compound & space group & case & functional & remark & result \\
\hline
Cd$_{4}$ZnS$_{5}$ & R3m, rhombohedral & Zn vacancy ($\mathrm{V_{Zn}}$) & r2SCAN with HSE06 band edges & further charges may be stable & ε(+2/0) − E$_{v}$ 0.66 eV; E$_{c}$ − ε(+2/0) 1.54 eV; ε(-1/-2) − E$_{v}$ 1.19 eV; E$_{c}$ − ε(-1/-2) 1.01 eV \\
BaMn$_{3}$(PO$_{4}$)$_{3}$ & Imma, orthorhombic & - & DFT-r2SCAN & - & ΔE$_{f}$ -2.5 eV per atom \\
TiIr & Pm$\bar{3}$m, cubic & (111) surface, outermost layer a half layer of Ti, subsurface Ir & DFT-r2SCAN & - & surface energy 1.7 J/m² \\
La$_{2}$ZnPdO$_{6}$ & P2$_{1}$/c, monoclinic & Zr on the La site ($\mathrm{Zr_{La}}$) & r2SCAN with HSE06 band edges & further charges may be stable & number of singly occupied orbitals in the +1 charge state 0.00; number of singly occupied orbitals in the 0 charge state 1 \\
Sr3Ga3Ge2SbO14 & P321 & neutral Ge vacancy, Ge-rich & DFT-r2SCAN & - & formation energy 9.1 eV \\
HgCd2S3 & Cmc21 & Cd on Hg's site, in the growth that favours it most & r2SCAN+rVV10 with HSE06 band edges & Its formation energy is below zero at every Fermi level, so either the crystal takes up this defect in bulk, or a competing phase that would limit it isn't listed & E$_{f}$(q = +2, E$_{F}$ = E$_{VBM}$) 0.85 eV; E$_{f}$(q = 0, E$_{F}$ = E$_{VBM}$) -0.11 eV \\
m-HfO$_{2}$ & - & complex of S on the O site and W on the Hf site ($\mathrm{S_{O}}$–$\mathrm{W_{Hf}}$) & DFT-r2SCAN & some electrons of S_O–W_Hf(-4) may be the host's own; some electrons of W_Hf(-3) may be the host's own; a level of S_O–W_Hf may be missing & binding energy E$_{b}$ for $\mathrm{S_{O}}$ (q = -1) + $\mathrm{W_{Hf}}$ (q = -3) -> ($\mathrm{S_{O}}$-$\mathrm{W_{Hf}}$) (q = -4) (isolated defects minus complex) 1.68 eV \\
K$_{3}$Nb$_{3}$O$_{6}$(BO$_{3}$)$_{2}$ & P$\bar{6}$2m, hexagonal & (10$\bar{1}$1) surface, outermost layer a half layer of NbO, subsurface K & DFT-r2SCAN & - & surface energy 0.9 J/m² \\